Calculated properties

Task: estimate the r2SCAN meta-GGA result for F-43m GaP containing 7.7×10²⁰ cm⁻³ of Al_Ga defects (3.12% of Ga sites) (periodically repeated neutral impurity with -43m point symmetry, at the pure host's r2SCAN lattice constants) (remark: not checked against measurements).
Answer: mean nearest-neighbor distance of Al 2.361 Å, displacement of Al from the lattice site 0.00 Å and mean nearest-neighbor distance of the replaced atom in the undoped host 2.361 Å